Computed values

At the optB88-vdW//rev-vdW-DF2 level, the reaction CoCp2* + O* → Co(Cp)* + cyclo[CH(O)CHCHCHCH]* on Co(0001) (remark: this method puts whole depositions too far uphill) shows a reaction energy at infinite separation of the adsorbed species of -0.29 eV.

According to dielectric-dependent range-separated hybrid r2SCAN, substitutional Ag on the Mo site in freestanding 2H-MoSe2 monolayer has a favoured charge state q for E_F in the middle of the gap of 0.00 e, a most positive stable charge state of 1 e and a minimum stable charge state of -1 e.

According to PBEsol on r2SCAN geometries, vacancy-mediated Sn diffusion in titanium silicide TiSi in Pnma, No. 62 (on the Si site, paired with a V_Si, axes b < c < a) (remark: not checked against measurements; activation energies built on it missed their lab check) has a migration barrier E_m (∥ [100]) of 3.52 eV, an upper limit on the migration energy for diffusion in all three dimensions of 3.73 eV and a highest transition-state energy among the impurity hops, referenced to the ground-state impurity–vacancy complex of 2.81 eV.

At the rev-vdW-DF2 level, the band of the C-C stretch of CH3 bonded to C (the 3rd highest in wavenumber of 4 such; one mode per cell) at the reacting site after the step SiH3(NiPr2) → SiH3* + NiPr2* on Ru(0001) with no preadsorbed species (cell area 1.0 nm²) (remark: not checked against measurements; the product may have lower forms) shows an infrared intensity per cell for polarization perpendicular to the surface of 0.0 km/mol.

According to a mean-field microkinetic model on optB88-vdW//rev-vdW-DF2 (worse than guessing on published processes), plasma-free ALD of Rh on Rh(111) with (ethylcyclopentadienyl)(1,3-cyclohexadiene)Rh(I) dosed first and NH3 second (doses: 10 Pa for 2 s then 100 Pa for 10 s, with 5 s purges, chd: 1,3-cyclohexadiene) (remark: this model missed its lab check; the model has no sink for the precursor's carbon, so any that stays limits growth; self-limited growth, with solid C favoured; the cycles swing, perhaps falsely, and their mean is taken) has a net Rh deposition per ALD cycle at 400 °C of 0.28 atoms/nm².

According to hybrid DFT (HSE06), Sn_Hf-N_O in monoclinic HfO2 (charge 0, spin 1/2, on the O site with 3 Hf at a mean 2.08 Å, about C1 symmetry, nucleus: O with 4 Hf at 2.14 to 2.25 Å, 3.0 Å from the atom with the most spin) (remark: this charge is never the stable one) has a principal component of A(¹⁷O) with the smallest absolute value of -2.16 MHz, a ¹⁷O principal hyperfine coupling constant (middle by magnitude) of -2.20 MHz, a largest-magnitude principal value of the ¹⁷O hyperfine tensor of -8.75 MHz and a core-polarisation term of the isotropic ¹⁷O HFCC of 1.53 MHz.

According to hybrid DFT (HSE06), N interstitial near the SiO2/Si3N4 interface (located 3.1 Å inside the amorphous Si3N4 layer from interface 1, coordinated by 1 N + 2 Si at charge +1 and by 3 Si at charge -3) (remark: one site in one model) has a net spin polarization N↑ − N↓ in charge state +1 of 0.00 Bohr magnetons, a shortest bond distance from the N atom, to a neighboring N, charge state +1 of 1.238 Å and an IAO partial charge on N (charge state +1) of -0.33 e.

At the DFT (r2SCAN) level, an O atom (bonded to 2 In and 2 Zn; 3.10 Å from the defect) at interstitial H (charge -1; as H on metal; nearest metals Zn at 1.6 Å, In at 2.0 Å, Zn at 2.4 Å, Zn at 2.6 Å and Zn at 3.2 Å) in a-InGaZnO (In:Ga:Zn = 5:1:6) (remark: not checked against measurements; a learned potential made the glass; usually not the lowest form at this charge; includes a lasting rearrangement of the glass; without the cell's charged background, about 0.2 eV higher per unit of positive charge; with the core hole its sign may differ) shows an initial-state ΔBE(O 1s) vs. the O mean in the defect-free film of 0.03 eV and an initial-state O 1s core-level shift (CLS) from the same atom's binding energy in the pristine structure of 0.07 eV.

At the r2SCAN+rVV10 level, the reaction S-S + H2 → S-H + H-S of one molecule with one S-S bond in GeS2 (amorphous) (at one 2.06 Å bond picked for a low transition state, for a low product and as typical, with the attacked S bonded to 1 S and 1 Ge, and the leaving S to 1 S and 1 Ge at an angle of 101° to the bond) (remark: barely checked against measurements; a learned potential made the glass; other bonds change too; probably about 0.2 eV too low, to judge by coupled cluster on molecules) shows a TS energy (relative to the isolated molecule and bare glass) of 2.01 eV and an activation barrier ΔE‡ referenced to the molecule's most stable precursor state at the bond of 2.11 eV.

According to TASK on r2SCAN geometries, GaAlAs2 (P-4m2) doped with cadmium to 6.8×10²⁰ cm⁻³ (6.25% of the aluminum sites) (ordered alloy, neutral dopants in a periodic supercell, undoped r2SCAN lattice parameters, without SOC) (remark: not checked against measurements) has a penetration of the Fermi level into the valence band of the impurity-free host with as many holes in a uniform negative background of 0.192 eV.

At the HSE06 on r2SCAN geometries level, an O atom (bonded to 2 In and 1 Ga; 2.79 Å from the defect) at an O vacancy with one H 2.6 Å away (charge -1; as H on metal; the missing O was bonded to 3 In; the metals nearest to the vacant site are In at 1.5 Å, In at 2.0 Å, In at 2.3 Å, Ga at 3.1 Å and Zn at 3.2 Å) in a-InGaZnO (In:Ga:Zn = 2:3:1) (remark: such values missed their lab check; a learned potential made the glass; metals trap two of the electrons, and in HSE06 such forms are almost never as stable as charge +1) shows an oxygen-17 quadrupolar coupling C_Q of 4.63 MHz.

According to DFT (r2SCAN), an In atom (bonded to 5 O; to 6 O without the defect; 2.88 Å from the defect) at interstitial H (charge -1; as H on metal; nearest metals In at 1.9 Å, In at 2.1 Å, In at 2.9 Å, In at 3.3 Å and In at 3.4 Å) in amorphous In2O3 (remark: not checked against measurements; a learned potential made the glass; usually not the lowest form at this charge; without the cell's charged background, about 0.2 eV higher per unit of positive charge; with the core hole its sign may differ) has an initial-state ΔBE(In 1s) vs. the In mean in the defect-free film of 0.11 eV and an initial-state In 1s core-level shift (CLS) from the same atom's binding energy in the pristine structure of -0.13 eV.

According to ωB97M-V//r2SCAN+rVV10, the reaction SnH4(g) + H* → SnH3* + H2(g) (exchange with a surface group; the molecule's Sn atom gives one of its own H atoms to the leaving group, and takes the surface's) at a surface Si atom at a step's edge on hydrogen-terminated Si(001)-2×1 surface with SB steps in the non-rebonded configuration (4.73 nm² surface cell) (remark: not checked against measurements) has an energy barrier measured from the adsorbed state of 2.25 eV, a saddle-point energy relative to the separated reactants of 1.94 eV, a barrier for the back reaction of the adsorbed products of 2.33 eV and an overall activation energy, largest rise from any state to a later one, with desorption included of 2.25 eV.

At the RPBE//rev-vdW-DF2 level, the reaction C2H2* → 2 CH* on Ru/Si-terminated CsCl-type RuSi(110) precovered with 14.4 Si per nm² (surface cell area 0.97 nm²) (remark: the barrier may be too high, as the path starts above the reactants' lowest state; the surface itself rearranges) shows an apparent activation energy relative to the gas-phase reactant of 0.23 eV and a transition-state energy relative to that on the clean surface, both referenced to the gas phase of 0.02 eV.

According to hybrid DFT (HSE06), an N vacancy near the interface of SiO2 on the polar faces of GaN (depth 0.7 Å in GaN, interface 2 = N-polar (000-1) GaN meeting SiO2, 3 Ga + 1 Si nearest neighbours) (remark: one site in one model; one charge is only metastable; the defect moves or rebonds away from this site; this method missed its lab check) has a thermodynamic transition level ε(+1/-1) relative to the valence band maximum of amorphous SiO2 of 4.67 eV and a trap level (+1/-1) below E_C of a-SiO2 of 2.80 eV.

According to LC-ωPBE, a Ge DB (Ge_2Si back-bonded) near SiO2/relaxed Si0.25Ge0.75(001) (0.5 Å into the Si0.25Ge0.75 from interface 2, total charge 0, reaction: Ge• + HF → Ge-F + H) (remark: one path at one site in one model; the released atom ends up bonded, not free; not checked against measurements) has an E_TS − E_IS of 1.42 eV, a reverse activation energy of 1.72 eV and a ΔE = E_final − E_initial of -0.30 eV.

At the DFT (r2SCAN) level, non-polar orthorhombic (Pbcn) HfO2 with Gd on 6.25% of the cation sites and compensating vacancies on 1.56% of the O sites (clamped to the polar phase's (001) plane at -2% biaxial strain, in its own lowest orientation, one quasi-random Hf30Gd2O63 cell) (remark: not checked against measurements) shows a smallest of the three pseudocubic lattice parameters of 4.948 Å, a length of the middle pseudocubic axis of 5.162 Å and a length of the longest pseudocubic cell edge of 5.732 Å.

According to DD-r2SCAN, a Rh_Ga center in CuAu-I ordered In0.5Ga0.5As in P-4m2, No. 115 (total magnetic moment 1 μB for q = +1 and 2 μB for q = 0) (remark: the spin is unsure) has an E(1+/0) - E_VBM of 0.28 eV and an E_CBM - E(1+/0) of 0.38 eV.

According to DFT (r2SCAN), a Ga atom (bonded to 5 O; 2.44 Å from the defect) at interstitial H (charge -1; as a hydroxyl; nearest metals Ga at 2.4 Å, In at 2.8 Å, Zn at 2.9 Å, Zn at 3.0 Å and Ga at 3.6 Å) in amorphous In-Ga-Zn oxide (In:Ga:Zn = 3:2:1) (remark: not checked against measurements; a learned potential made the glass; it may ionize in a larger cell; metals trap two of the electrons, and in HSE06 such forms are almost never as stable as charge +1; includes a lasting rearrangement of the glass; without the cell's charged background, about 0.2 eV higher per unit of positive charge; with the core hole its sign may differ) has an initial-state ΔBE(Ga 1s) vs. the Ga mean in the defect-free film of 0.49 eV and an initial-state Ga 1s core-level shift (CLS) from the same atom's binding energy in the pristine structure of 0.38 eV.

At the DFT (r2SCAN) level, an O atom (bonded to 2 In and 2 Zn; 3.58 Å from the defect) at an O vacancy (charge 0; the missing O was bonded to 1 In and 3 Zn; nearest metals In at 1.4 Å, Zn at 1.9 Å, Zn at 2.0 Å, Zn at 2.2 Å and Zn at 3.2 Å) in a-InGaZnO (In:Ga:Zn = 2:1:3) (remark: not checked against measurements; a learned potential made the glass; with the core hole its sign may differ) shows an initial-state ΔBE(O 1s) vs. the O mean in the defect-free film of 0.24 eV and an initial-state O 1s core-level shift (CLS) from the same atom's binding energy in the pristine structure of 0.09 eV.

According to PBEsol on rescaled r2SCAN geometries, an unsupported nanowire of diameter 0.59 nm with its axis along [100], made of zirconium silicide ZrSi2 in Cmcm, No. 63 (6-atom Zr2Si4 repeat unit) (remark: not checked against measurements) has a per-atom excess energy E_exc vs. bulk (0 K) of 1.555 eV per atom and an excess energy normalized by the nominal surface area at 0 K of 2.23 J/m^2.

At the RPBE on rescaled r2SCAN geometries level, a free-standing 0.7 nm thick (112) film of Al3Hf in I4/mmm (D022 structure, 3 atomic layers) (remark: not checked against measurements) shows a per-atom excess energy E_exc vs. bulk (0 K) of 0.444 eV per atom and an excess energy normalized by the nominal surface area at 0 K of 1.44 J/m^2.

According to ωB97M-V//ωB97X-D3(BJ), the gas-phase dissociation SbCl3(SMe2)⁺ (in loosely held pieces) → SbCl2(SMe2) + Cl⁺ (remark: not checked against measurements) has a ΔE of dissociation at 0 K of 8.05 eV.

At the r2SCAN on r2SCAN+rVV10 geometries level, an Al atom (in C5H12AlO; bonded to O and 2 C, and to 2 Ta of the surface) of reacted AlMe2(OiPr) (split into C5H12AlO (on Ta) and H (on Ta)) on bare (110)-oriented tantalum surface (0.81 nm⁻² coverage) (remark: other products may be lower) shows a ground-state Bader charge of Al of 1.62 e, a Bader charge on core-ionised Al, counting the hole's positive charge of 1.17 e and a core-hole-induced increase in the adsorbate's Bader electron count (overestimates CT) of 1.12.